DFT results

- CoNi3Cu2Al6 (Amm2), neutral Ni vacancy (site 3 of 3), 24-atom cell: HSE density of states N(E) averaged over approximately E$_{F}$ ± 0.4 eV 0.288 states/eV per atom
- Fe$_{2}$CoPd (P4/mmm), Rh$_{Co}$ center (14-fold site), 16.7% Rh: mBEEF density of states N(E) averaged over approximately E$_{F}$ ± 0.4 eV 0.608 states/eV per atom, spin polarization P close to the Fermi level -61.35 %, net μ$_{spin}$ per cell 48.59 Bohr magnetons, maximum site-projected spin moment 3.230 Bohr magnetons
- ZrSnS$_{2}$Se$_{2}$ (C2/m): rVV10 density of states N(E) averaged over approximately E$_{F}$ ± 0.4 eV 0.311 states/eV per atom
- D019 MoCo$_{3}$ (P6$_{3}$/mmc), Hf$_{Mo}$ center, 1 in 6: r2SCAN+rVV10 density of states N(E) averaged over approximately E$_{F}$ ± 0.4 eV 0.678 states/eV per atom, spin polarization P close to the Fermi level -6.85 %, net μ$_{spin}$ per cell 9.298 Bohr magnetons, maximum site-projected spin moment 0.772 Bohr magnetons
- CaY$_{2}$InN (P4/mmm), Hf$_{Ca}$ center, 16.7% Hf: TASK density of states N(E) averaged over approximately E$_{F}$ ± 0.4 eV 0.242 states/eV per atom
- Sc$_{3}$Ir$_{3}$Ge$_{2}$Si (P31m), Pd$_{Ir}$ center, 1 in 9: GGA-PBEsol density of states N(E) averaged over approximately E$_{F}$ ± 0.4 eV 0.390 states/eV per atom
- Re$_{3}$CdGe$_{2}$ (P6/mmm): r²SCAN density of states N(E) averaged over approximately E$_{F}$ ± 0.4 eV 0.583 states/eV per atom, Voigt–Reuss–Hill shear modulus 86.48 GPa, VRH-averaged elastic modulus E 226.3 GPa, second-order elastic constant C$_{11}$ 361.5 GPa, second-order elastic constant C$_{12}$ 156.1 GPa, second-order elastic constant C$_{13}$ 105.6 GPa
- Ir$_{2}$CuPd (F222): r²SCAN density of states N(E) averaged over approximately E$_{F}$ ± 0.4 eV 0.837 states/eV per atom, Voigt–Reuss–Hill shear modulus 109.8 GPa, VRH-averaged elastic modulus E 290.7 GPa, VRH Poisson's ratio 0.323, polycrystalline longitudinal sound velocity 5.003 km/s, S-wave velocity of the polycrystalline material 2.558 km/s
- ScRhPt2 (P4/mmm), Ta substituting for Sc, 1 in 8: r2SCAN+SOC density of states N(E) averaged over approximately E$_{F}$ ± 0.4 eV 0.709 states/eV per atom
- A15 Mo$_{3}$Al: LDA density of states N(E) averaged over approximately E$_{F}$ ± 0.4 eV 0.456 states/eV per atom
- SrCa$_{2}$YSe$_{4}$ (P2/m), neutral Va$_{Y}$ center, 32-atom cell: rSCAN density of states N(E) averaged over approximately E$_{F}$ ± 0.4 eV 0.156 states/eV per atom
- WRh$_{3}$ (C2/m), neutral W$_{Rh}$ center (site 2 of 3), 32-atom cell: r²SCAN density of states N(E) averaged over approximately E$_{F}$ ± 0.4 eV 0.708 states/eV per atom
- ZrMn$_{6}$AlSn$_{5}$ (P$\bar{6}$m2): GGA-PBEsol density of states N(E) averaged over approximately E$_{F}$ ± 0.4 eV 0.623 states/eV per atom, spin polarization P close to the Fermi level 7.98 %, maximum site-projected spin moment 2.204 Bohr magnetons
- Pt3In8Ga (Pm-3m), neutral In-on-Pt antisite, 24-atom cell: GGA-PBEsol density of states N(E) averaged over approximately E$_{F}$ ± 0.4 eV 0.311 states/eV per atom
- Ta$_{3}$Nb$_{4}$N$_{7}$ (I4/mmm): r²SCAN density of states N(E) averaged over approximately E$_{F}$ ± 0.4 eV 0.416 states/eV per atom
- CaPd3Au (Imma): HSE density of states N(E) averaged over approximately E$_{F}$ ± 0.4 eV 0.338 states/eV per atom